First-principles data

PBEsol on r²SCAN geometries predicts that an extra Cu atom in amorphous Ni50Zr50 (relaxed from the largest voids, mean over sites) (remark: the same calculation in r2SCAN missed its lab check; a learned potential made the glass; single hops understate the barrier to diffusion) has an activation energy of the lowest-barrier elementary jump of 0.71 eV.
rev-vdW-DF2 predicts that the H-transfer step from adsorbed CH<sub>3</sub>C(CH<sub>2</sub>)OH to the Rh(211) surface, CH<sub>3</sub>C(CH<sub>2</sub>)OH* → CH<sub>3</sub>C(CH)OH* + H* has a breaking C-H bond distance at the TS of 1.63 angstrom, a magnitude of the imaginary frequency at the transition state in the rigid-slab approximation of 788 cm-1, a net charge on the adsorbate at the saddle point (Bader partitioning) of -0.05 e and a ZPVE correction to the forward barrier height of -0.16 eV.
DFT (r2SCAN) gives aluminum diffusion by exchange with a vacancy in NbC (niobium monocarbide) (Fm-3m, cubic) (substitutional on the Nb site, paired with V_Nb) (remark: this method missed its lab check) an activation energy of diffusion at a fixed vacancy concentration of 4.59 eV.
ωB97M-V/SMD//B3LYP-D4 with no outer waters predicts that the aqueous conversion of [Y(C3H2O4)(H2O)5]⁺ (capped trigonal prismatic, singlet, ligand bound by 2 carboxyl O) to [Y(C3H2O4)(H2O)8]⁺ (tricapped trigonal prismatic, singlet, ligand bound by 1 carboxyl O) (balanced by liquid water; ligand, in any protonation state: malonate) (remark: not checked against measurements) has a Gibbs energy change under standard-state conditions at 25 °C of 29.9 kJ mol⁻¹.
hybrid DFT (HSE06) gives N on O's site next to interstitial H in HfSiO4 (I41/amd) (charge +1, spin 1/2, about C1 symmetry, nucleus: Hf with 7 O at 2.04 to 2.30 Å, 1 N at 2.23 Å and 1 H at 2.55 Å, 2.23 Å from the atom with the most spin) (remark: this charge is never the stable one; the isotropic part lacks core polarization) a Hf-177 isotropic HFCC of -15.1 MHz and a ¹⁷⁷Hf dipolar HFC A<sub>dip</sub> (A∥ = A<sub>iso</sub> + 2A_dip) of -0.33 MHz.
DFT (r2SCAN) gives a Zn atom (bonded to 4 O; 2.46 Å from the defect) at an O vacancy holding one H (charge +1; as H on metal; the missing O was bonded to 1 In and 3 Zn; nearest metals Zn at 1.7 Å, In at 2.2 Å, Zn at 2.4 Å, Zn at 2.5 Å and In at 3.3 Å) in amorphous In-Zn oxide (In:Zn = 1:1) (remark: such values missed their lab check; a learned potential made the glass) a C_Q(⁶⁷Zn) of 29.2 MHz and an asymmetry η<sub>Q</sub> of the quadrupole coupling tensor of 0.83.
r²SCAN+rVV10 gives Si(nPr)Cl3 adsorbed on bare Cu(111) (adsorbed without dissociation, 1.14/nm²) (remark: at best metastable, as a reacted form is lower in r2SCAN+rVV10) an adsorbate charge state from Bader charge analysis (net charge, electron gain negative) of -0.06 e and an adsorbate-induced work-function shift, Δφ of -0.51 eV.
optB88-vdW on rev-vdW-DF2 geometries predicts that an ordered monolayer of the phosphonic acid C12H11O3P (R-PO(OH)2 → RPO3H* + ½ H2, R = biphenyl-4-yl) on adsorbate-free TiN(100) (packing density 3.74 molecules/nm², 1 per supercell) (remark: this kind of calculation missed its lab check; such changes were mostly too negative; noisy by about 0.05 eV) has a change in work function after coating (Δφ) of 0.19 eV.
optB88-vdW//rev-vdW-DF2 gives the step from cyclo[C(C(C)(CH<sub>3</sub>))CHCHC(CO)CHCH]* and O* (initial state) to cyclo[C(C(C)(CH<sub>2</sub>))CHCHC(CO)CHCH]* and OH* (final state) on the Ru(10-11) facet (remark: not checked against measurements) a reaction energy at infinite separation of the adsorbed species of 0.39 eV.
ωB97M-V/SMD//B3LYP-D4 with 12 explicit outer waters and a learned potential's vibrations predicts that the aqueous conversion of [Zn(C2H3O3)(H2O)4]⁺ (octahedral, singlet, ligand bound by 1 alcohol OH and 1 carboxyl O, protonated at coordinated alcohol O) to [Zn(C2H3O3)(H2O)5]⁺ (octahedral, singlet, ligand bound by 1 carboxyl O, protonated at alcohol O) (balanced by liquid water; ligand, in any protonation state: glycolate) (remark: not checked against measurements; unsure by about 10 kJ/mol) has a Gibbs energy change under standard-state conditions at 25 °C of 11.0 kJ mol⁻¹.
r²SCAN ΔSCF gives an O atom (of a hydroxyl; neighbours Zn at 2.08 Å (which has 5 O), In at 2.27 Å (6 O), In at 2.32 Å (6 O); H at 0.971 Å; 0.97 Å from the defect) at interstitial H (charge +1; as a hydroxyl; nearest metals Zn at 2.4 Å, In at 2.5 Å, In at 2.8 Å, Ga at 2.9 Å and Zn at 2.9 Å) in amorphous indium gallium zinc oxide with an atomic ratio of In:Ga:Zn = 1:3:2 (remark: a learned potential made the glass; without the cell's charged background, about 0.2 eV higher per unit of positive charge) a core-electron binding energy shift ΔCEBE of O 1s from the O mean in the defect-free film of 1.60 eV.
r²SCAN+rVV10 predicts that a (001)-oriented SrIrO<sub>3</sub>/P4mm-KNbO<sub>3</sub>/SrIrO<sub>3</sub> heterostructure with SrO-terminated electrodes under short-circuit boundary conditions (single-domain NbO<sub>2</sub>-terminated slab, 17 cation layers thick, cubic perovskite SrIrO<sub>3</sub> constrained to the slab's in-plane lattice, abrupt contacts) (remark: not checked against measurements; carriers spilled into the film in r2SCAN+rVV10, so barriers and fields reflect a pinned band edge, not the interface) has a zero-field polarization along the film normal for the mid-film geometry of 27.4 μC/cm².
HISS predicts that substitutional N at the O site in low-density amorphous InGaZnO<sub>4</sub> (ρ = 5.24 g/cm³) (on a threefold O site with Ga (1.82, 1.89 Å) and Zn (2.03 Å) neighbors in the defect-free host, Fermi energy at the conduction band edge, with respect to ½N<sub>2</sub> and ½O<sub>2</sub>) (remark: a learned potential made the glass; not checked against measurements, and a related check on crystals missed; one site in one model) has a formation energy at charge +1 of 6.92 eV and a formation energy at charge -1 of 3.89 eV.
DFT (r2SCAN) predicts that lithium diffusion by exchange with a vacancy in TaC (tantalum monocarbide) (Fm-3m, cubic) (substitutional on the Ta site, paired with V_Ta) (remark: not checked against measurements; the lowest pair isn't fully relaxed; activation energies built on it missed their lab check) has an activation energy for migration in three dimensions of 4.67 eV and a highest transition-state energy among the impurity hops, referenced to the ground-state impurity–vacancy complex of 2.07 eV.
B2GP-PLYP-D3(BJ)//ωB97X-D3(BJ) predicts that the gas-phase dissociative ionization e⁻ + BMe2(NCO) → BMe2 + NCO⁺ + 2 e⁻ (remark: not checked against measurements) has a thermodynamic energy threshold E<sub>thr</sub> at 0 K of 17.64 eV.
hybrid DFT (HSE06) predicts that single Cu adatom on a freestanding 1T-PtSe<sub>2</sub> monolayer (remark: such values missed their lab check) has a (1+/0) defect level above the top of the valence band of 1.06 eV, a (1+/0) defect level below the bottom of the conduction band of 0.92 eV, an absolute (+1/0) transition level (vacuum level = 0) of -5.07 eV, a (0/1-) defect level above the top of the valence band of 1.64 eV, a (0/1-) defect level below the bottom of the conduction band of 0.34 eV and an absolute (0/-1) transition level (vacuum level = 0) of -4.49 eV.